Computed values

| Crystal | Symmetry | Functional | Calculated E_gap [eV] | experimental value |
|---|---|---|---|---|
| Cs2AgSbTe4 | I-42m | HSE06 | 0.92 | - |
| thallium metaniobate | C2/c, #15 | DD-r2SCANH with spin-orbit coupling | 1.81 | - |
| divanadium pentoxide | P1, #1 | HSE06 | 2.97 | V2O5 (Pmmn): band gap 2.34 eV |
| Rb2Au3Bi | R3m, #160 | r2SCAN+rVV10 | 0.00 | - |